{"compound": "Zn4SeS3", "space_group": "P-43m", "system": "substitutional Si impurity at the S site, atomically ordered alloy", "method": "r2SCAN with HSE06 band edges", "remark": "the host's gap may be too narrow", "acceptor level (0/-) above Ev [eV]": 1.69, "acceptor level (0/-) below Ec [eV]": 1.34, "double acceptor level (-/2-) above Ev [eV]": 2.43, "double acceptor level (-/2-) below Ec [eV]": 0.61}
{"compound": "HfZrO4 (HZO)", "space_group": "P2_1", "system": "substitutional Pt impurity at the Hf site, atomically ordered alloy", "method": "G₀W₀@r2SCAN + r2SCAN relaxation energies", "remark": "spin-orbit coupling matters here, and is left out; less sure for a partly filled d or f shell; the host's gap may be too narrow; not converged with the cell's size; not checked against measurements", "acceptor level (0/-) above Ev [eV]": 2.83, "double acceptor level (-/2-) above Ev [eV]": 3.07, "transition level (2-/4-) above Ev [eV]": 4.10}
{"compound": "ScAl7N8", "space_group": "Cm", "system": "interstitial Au, an ordered alloy", "method": "DD-RSH-CAM", "remark": "a lower state may be missing; spin-orbit coupling matters here, and is left out; less sure for a partly filled d or f shell; this method missed its lab check", "transition level (+/-) above Ev [eV]": 4.52, "transition level (+/-) below Ec [eV]": 1.48, "double acceptor level (-/2-) above Ev [eV]": 5.63, "double acceptor level (-/2-) below Ec [eV]": 0.38}
{"compound": "baddeleyite-type hafnium oxide", "system": "complex of a H interstitial defect and a substitutional Nb impurity at the Hf site, energetically preferred configuration in each charge state", "method": "hybrid DFT (HSE06)", "remark": "not checked against measurements", "donor level (+/0) above Ev [eV]": 3.57, "pressure coefficient of the energy separation from the VBM up to the (+1/0) level [meV/GPa]": -7, "pressure coefficient of EC − ε(+1/0) [meV/GPa]": 7}
{"compound": "MgZn7Se8", "space_group": "F-43m", "system": "substitutional Nb impurity at the Mg site, atomically ordered alloy", "method": "r2SCAN with HSE06 band edges", "remark": "less sure for a partly filled d or f shell; the host's gap may be too narrow", "double donor level (2+/+) above Ev [eV]": 0.65, "double donor level (2+/+) below Ec [eV]": 1.85, "donor level (+/0) above Ev [eV]": 2.41, "donor level (+/0) below Ec [eV]": 0.08}
{"compound": "wurtzite gallium nitride", "space_group": "P6_3mc", "system": "complex of a Ga vacancy and a substitutional S impurity at the N site, net magnetization 1 μB (q = -1), 0 μB (q = -2)", "method": "HISS", "remark": "this method missed its lab check", "double acceptor level (-/2-) above Ev [eV]": 2.34, "double acceptor level (-/2-) below Ec [eV]": 1.72}
{"compound": "rutile SnO2", "space_group": "P42/mnm", "system": "N on O's site next to Sb on Sn's site, in its lowest form at each charge", "method": "hybrid DFT (HSE06)", "remark": "not checked against measurements", "donor level (+/0) above Ev [eV]": 1.77, "pressure coefficient of the energy separation from the VBM up to the (+1/0) level [meV/GPa]": -2, "pressure coefficient of EC − ε(+1/0) [meV/GPa]": 58}
{"compound": "zinc-blende ZnS", "space_group": "F-43m", "system": "interstitial Na", "method": "HSE06 + a hydrogenic model with r2SCAN's band mass", "remark": "a lower state may be missing; the host's gap may be too narrow; this method missed its lab check", "donor level (+/0) above Ev [eV]": 3.34, "donor level (+/0) below Ec [eV]": 0.04}
{"compound": "P on Se's site in free-standing monolayer WSe2 (2H) under 4% biaxial tension", "method": "hybrid DFT (HSE06)", "remark": "such values missed their lab check", "donor level (+/0) above Ev [eV]": -0.22, "donor level (+/0) below Ec [eV]": 1.70, "ε(+1/0) vs. vacuum [eV]": -5.81, "acceptor level (0/-) above Ev [eV]": 0.74, "acceptor level (0/-) below Ec [eV]": 0.75, "ε(0/-1) vs. vacuum [eV]": -4.86}
{"compound": "1T-HfS2", "space_group": "P-3m1", "system": "Re on Hf's site", "method": "DD-RSH-CAM", "remark": "spin-orbit coupling matters here, and is left out; less sure for a partly filled d or f shell", "acceptor level (0/-) above Ev [eV]": 1.74, "acceptor level (0/-) below Ec [eV]": 0.32}
{"compound": "monoclinic zirconia", "system": "complex of a substitutional N impurity at the O site and a substitutional Ge impurity at the Zr site, energetically preferred configuration in each charge state", "method": "DFT (r2SCAN)", "remark": "its two charges lie on unlike sites or axes; not checked against measurements", "transition level (3+/+) above Ev [eV]": 1.27, "pressure coefficient of the energy separation from the VBM up to the (+3/+1) level [meV/GPa]": -3, "pressure coefficient of EC − ε(+3/+1) [meV/GPa]": 3}
{"compound": "gold ad-atom on a free-standing BiOCl sheet one layer thick", "method": "rev-vdW-DF2", "remark": "depends on the cell's size; the same atoms are lower as another defect; one charge is never the lowest in HSE06 (negative U); its spin or shape changed in this method; such values missed their lab check", "acceptor level (0/-) above Ev [eV]": 2.41, "acceptor level (0/-) below Ec [eV]": 0.34, "ε(0/-1) vs. vacuum [eV]": -5.25}
{"compound": "zircon (ZrSiO4)", "system": "substitutional P impurity at the Si site, net magnetization 1 μB (q = -2), 0 μB (q = -3), metastable geometry for q = -2", "method": "DFT (r2SCAN)", "remark": "it has rearranged away from the named sites; one charge is never the lowest (negative U); this method missed its lab check", "triple acceptor level (2-/3-) above Ev [eV]": 4.20, "triple acceptor level (2-/3-) below Ec [eV]": 1.03}
{"compound": "alpha-quartz silica", "system": "complex of a substitutional N impurity at the O site and a substitutional C impurity at the Si site, energetically preferred configuration in each charge state", "method": "DFT (r2SCAN)", "remark": "not checked against measurements", "acceptor level (0/-) above Ev [eV]": 3.06, "pressure coefficient of the energy separation from the VBM up to the (0/-1) level [meV/GPa]": 18, "pressure coefficient of EC − ε(0/-1) [meV/GPa]": 75}
{"compound": "rhombohedral LaAlO3", "space_group": "R-3c", "system": "vacancy of La, net spin 4 μB at charge +1 and 3 μB at charge 0", "method": "DD-r2SCAN", "remark": "the spin is unsure", "donor level (+/0) above Ev [eV]": 0.73, "donor level (+/0) below Ec [eV]": 5.51}
{"compound": "Bi3SbTe6", "space_group": "R-3m", "system": "substitutional C impurity at the Te site, ordered alloy, Wyckoff position 6c coordinated by 3 Bi atoms at 3.07 Å on average", "method": "hybrid DFT (HSE06)", "remark": "a lower state may be missing; spin-orbit coupling matters here, and is left out; this method missed its lab check", "double acceptor level (-/2-) above Ev [eV]": 0.24, "double acceptor level (-/2-) below Ec [eV]": 0.48}
{"compound": "Sn interstitial in a-Si4O5N2", "system": "cell average, taking the minimum-energy configuration from each cell", "method": "DFT (r2SCAN)", "remark": "not checked against measurements; a learned potential made the glass; charge or spin leaves the guest in some cells", "double donor level (2+/+) above Ev [eV]": 1.64, "donor level (+/0) above Ev [eV]": 2.09}
{"compound": "InGaZnO4 (IGZO)", "space_group": "P2/m", "system": "complex of an In vacancy and a substitutional Si impurity at the Ga site, cations ordered, In site, first shell of 6 O with mean distance 2.19 Å, m_tot = 2 μB at q = 0 and 1 μB at q = -1", "method": "DD-r2SCAN", "remark": "one charge is never the lowest (negative U); the same atoms are lower as another defect", "acceptor level (0/-) above Ev [eV]": 1.69, "acceptor level (0/-) below Ec [eV]": 2.39}
{"compound": "cubic cadmium sulfide", "space_group": "F-43m", "system": "substitutional Sc impurity at the Cd site", "method": "r2SCAN with HSE06 band edges + a hydrogenic model with r2SCAN's band mass", "remark": "less sure for a partly filled d or f shell; this method missed its lab check", "donor level (+/0) above Ev [eV]": 2.08, "donor level (+/0) below Ec [eV]": 0.03}
{"compound": "Si2CN4 (silicon carbodiimide nitride)", "space_group": "Aea2", "system": "substitutional Ru impurity at the Si site", "method": "G₀W₀@r2SCAN + r2SCAN relaxation energies", "remark": "less sure for a partly filled d or f shell; a charge may not be stable; the carriers may be the host's own; the host's gap may be too narrow; a doubtful quasiparticle; not converged with the cell's size; not checked against measurements", "double donor level (2+/+) above Ev [eV]": 0.41}
{"compound": "Co interstitial in a-Ge2As3Se5", "system": "cell average, taking the minimum-energy configuration from each cell", "method": "DFT (r2SCAN)", "remark": "not checked against measurements; a learned potential made the glass; the guest binds to a flaw of the glass in some cells; charge or spin leaves the guest in some cells; inside a band", "triple donor level (3+/2+) above Ev [eV]": -0.52}
{"compound": "Mn interstitial in a-HfO2", "system": "cell average, taking the minimum-energy configuration from each cell", "method": "DD-PBE0 on r2SCAN geometries", "remark": "not checked against measurements; a learned potential made the glass; an electronic state is unsure; charge or spin leaves the guest in some cells", "double donor level (2+/+) above Ev [eV]": 4.38}
{"compound": "rutile MgF2", "space_group": "P42/mnm", "system": "interstitial Ni", "method": "hybrid DFT (HSE06)", "remark": "a lower state may be missing; less sure for a partly filled d or f shell; the host's gap may be too narrow; this method missed its lab check", "double donor level (2+/+) above Ev [eV]": 5.09, "double donor level (2+/+) below Ec [eV]": 4.37, "donor level (+/0) above Ev [eV]": 7.60, "donor level (+/0) below Ec [eV]": 1.86, "acceptor level (0/-) above Ev [eV]": 8.83, "acceptor level (0/-) below Ec [eV]": 0.64}
{"compound": "Ge4SeS3", "space_group": "P-1", "system": "B interstitial defect, atomically ordered alloy", "method": "r2SCAN+rVV10 with HSE06 band edges", "remark": "a lower state may be missing", "triple acceptor level (2-/3-) above Ev [eV]": 1.12, "triple acceptor level (2-/3-) below Ec [eV]": 0.49}
{"compound": "Zr_S in free-standing monolayer 2H-WS2", "method": "r2SCAN+rVV10 with spin–orbit coupling", "remark": "such values missed their lab check", "donor level (+/0) above Ev [eV]": -0.06, "donor level (+/0) below Ec [eV]": 1.77, "ε(+1/0) vs. vacuum [eV]": -5.79}
{"compound": "MgZnO2", "space_group": "Pmc2_1", "system": "substitutional Ir impurity at the Zn site, atomically ordered alloy", "method": "hybrid DFT (HSE06)", "remark": "spin-orbit coupling matters here, and is left out; less sure for a partly filled d or f shell; a charge may not be stable; the host's gap may be too narrow", "acceptor level (0/-) above Ev [eV]": 3.82, "acceptor level (0/-) below Ec [eV]": 0.04}
{"compound": "monoclinic gallium oxide", "system": "complex of a substitutional Si impurity at the Ga site and a substitutional Fe impurity at the Ga site, energetically preferred configuration in each charge state", "method": "DFT (r2SCAN)", "remark": "its two charges lie on unlike sites or axes; not checked against measurements", "donor level (+/0) above Ev [eV]": 2.77, "pressure coefficient of the energy separation from the VBM up to the (+1/0) level [meV/GPa]": 18, "pressure coefficient of EC − ε(+1/0) [meV/GPa]": 27}
{"compound": "wurtzite aluminum nitride", "space_group": "P6_3mc", "system": "complex of a H interstitial defect and a substitutional Ti impurity at the Al site, net magnetization 0 μB (q = +2), 1 μB (q = +1), metastable geometry for q = +2", "method": "hybrid DFT (HSE06)", "remark": "one charge is never the lowest (negative U); the pair isn't bound at some charges", "double donor level (2+/+) above Ev [eV]": 2.53, "double donor level (2+/+) below Ec [eV]": 3.07}
{"compound": "YAG (YAG)", "space_group": "Ia-3d", "system": "Pd interstitial defect", "method": "G₀W₀@r2SCAN + r2SCAN relaxation energies", "remark": "a lower state may be missing; less sure for a partly filled d or f shell; an unsure finite-size correction; the host's gap may be too narrow; not converged with the cell's size; not checked against measurements", "triple donor level (3+/2+) above Ev [eV]": 1.14}
{"compound": "an extra Sn atom in amorphous Zr2Al2O7", "system": "mean over cells' lowest sites", "method": "DFT (r2SCAN)", "remark": "not checked against measurements; a learned potential made the glass", "transition level (4+/2+) above Ev [eV]": 1.94}
{"compound": "wurtzite ZnO", "space_group": "P63mc", "system": "Ag on Zn's site, in its lowest form at each charge", "method": "HSEsol", "remark": "not checked against measurements", "donor level (+/0) above Ev [eV]": 0.26, "pressure coefficient of the energy separation from the VBM up to the (+1/0) level [meV/GPa]": -6, "pressure coefficient of EC − ε(+1/0) [meV/GPa]": 20}
{"compound": "C-type lanthanum oxide", "system": "Ar interstitial defect", "method": "hybrid DFT (HSE06)", "remark": "the carriers may be the host's own; a lower state may be missing; r2SCAN misplaces the host's 4f levels; a charge may not be stable; the host's gap may be too narrow; the guest may have taken a host atom's site; this method missed its lab check", "transition level (2+/0) above Ev [eV]": 0.23, "transition level (2+/0) below Ec [eV]": 4.72}